r²SCAN+rVV10 run on Pca2_1 ZrO₂ (111) slab in vacuum (5 cation layers), polar axis: c, adsorbate: O as peroxide, atoms added per face per cell: 4, cell area: 46 Å² (remark: not checked against measurements; includes the effect of the field from its faces' net charge) finished: excess stress per face along the cell's 7.17 Å edge (positive if tensile) = -1.29 N/m, excess stress per face perpendicular to the cell's 7.17 Å edge (positive if tensile) = -0.72 N/m, magnitude of the shear excess stress per face along the cell's 7.17 Å edge = 0.59 N/m